Calculated properties

Within r²SCAN molecular dynamics, one impact of a neutral 50 eV Ar atom on bare p(2×2)-reconstructed Si0.5Ge0.5(100) surface with buckled dimers (incident at 55° from the normal, on a line that passes 0.66 Å from Si 3.0 Å below the top and 1.91 Å from Si 1.8 Å below the top, slab at 0 K, depths below the host's highest atom, negative above it) (remark: one trajectory, not a mean) is found to have a ΔE_pot(t = 0.8 fs) of -0.04 eV, a ΔE_pot(t = 5 fs) of -0.02 eV, a ΔE_pot(t = 9.2 fs) of 0.05 eV, a ΔE_pot(t = 13.4 fs) of 0.24 eV, a ΔE_pot(t = 17.6 fs) of 0.70 eV and a ΔE_pot(t = 21.8 fs) of 1.53 eV.
Within r²SCAN molecular dynamics, the recoil ejection of Cu from the surface of initially bare Cu(100), then modified (added Cl: 3.9 per nm²) (kick along the outward normal to the Cu atom, which has 8 Cu-Cu and 1 Cu-Cl bonds to the surface and lies 1.69 Å below the highest atom, 1.01 nm² cell at 0 K, one trajectory after a recoil of 5.417 eV) is found to have a ΔE_pot(t = 14.24 fs) of 0.51 eV, a ΔE_pot(t = 26.28 fs) of 1.21 eV, a ΔE_pot(t = 42.24 fs) of 1.69 eV, a ΔE_pot(t = 60.02 fs) of 2.50 eV, a ΔE_pot(t = 80.7 fs) of 3.43 eV and a ΔE_pot(t = 105.93 fs) of 4.16 eV.